Calculated properties

According to r2SCAN+rVV10, monoclinic CePb2Tl3Te6 (C2/m, No. 12) has a mean Bader charge on thallium atoms of 0.47 e, a mean Bader charge on lead atoms of 0.75 e, a mean Bader charge on cerium atoms of 1.66 e and a mean Bader charge on tellurium atoms of -0.76 e.
At the DFT (r2SCAN) level, rhombohedral Sc8GeSe4S3 (R-3m, No. 166) shows a mean Bader charge on scandium atoms of 1.61 e, a mean Bader charge on germanium atoms of -2.00 e, a mean Bader charge on selenium atoms of -1.46 e and a mean Bader charge on sulfur atoms of -1.69 e.
At the DFT (r2SCAN) level, tetragonal RhScCa (P4/nmm, No. 129) shows a mean Bader charge on calcium atoms of 1.28 e, a mean Bader charge on scandium atoms of 1.36 e and a mean Bader charge on rhodium atoms of -2.64 e.
At the DFT (r2SCAN) level, triclinic LiAsSe2 (P1, No. 1) shows a mean Bader charge on lithium atoms of 0.90 e, a mean Bader charge on arsenic atoms of 0.58 e and a mean Bader charge on selenium atoms of -0.74 e.
According to DFT (r2SCAN), orthorhombic Ga3AuBa2 (Fmmm, No. 69) has a mean Bader charge on barium atoms of 1.26 e, a mean Bader charge on gold atoms of -1.09 e and a mean Bader charge on gallium atoms of -0.48 e.
At the DFT (r2SCAN) level, monoclinic Cu2MgSr8 (C2/m, No. 12) shows a mean Bader charge on strontium atoms of 0.91 e, a mean Bader charge on magnesium atoms of -2.33 e and a mean Bader charge on copper atoms of -2.46 e.
According to DFT (r2SCAN), tetragonal Zn4Sr3Ba (P4/mmm, No. 123) has a mean Bader charge on barium atoms of 1.00 e, a mean Bader charge on strontium atoms of 1.23 e and a mean Bader charge on zinc atoms of -1.18 e.
According to DFT (r2SCAN), monoclinic Ag3RhMg6 (P21/m, No. 11) has a mean Bader charge on magnesium atoms of 1.49 e, a mean Bader charge on rhodium atoms of -3.38 e and a mean Bader charge on silver atoms of -1.86 e.